Simulation summary

Calculations on O in-diffusion at hexagonal MoSi2(10-11) with Si termination (5.6 O/nm² (4/cell), weakest-bound adatom, surface → subsurface (≤ 2.15 Å deep), most stable site of each, rest on the surface) with rev-vdW-DF2 (remark: not checked against measurements; rough, as the saddle is mainly a motion of other atoms; the saddle leads to a state with a displaced host atom) yield a ZPE-corrected barrier minus uncorrected barrier of -0.04 eV and a preexponential factor A at 300 °C of 9.3e+12 s⁻¹.